r²SCAN+rVV10 predicts that a 6-layer stack of BN in Ab Ca Ab Bc Ab Bc stacking (stacking listed bottom to top, anions in uppercase) (remark: not checked against measurements) has a ΔV (electrostatic potential averaged over atomic sites, layer 5 − layer 4, counted from the bottom) of -118.9 mV, a charge transfer (CT) in electrons from lower layer 4 to upper layer 5 of 3.29 ×10¹² cm⁻², a ΔV (electrostatic potential averaged over atomic sites, layer 6 − layer 5, counted from the bottom) of 90.4 mV and a charge transfer (CT) in electrons from lower layer 5 to upper layer 6 of -3.00 ×10¹² cm⁻².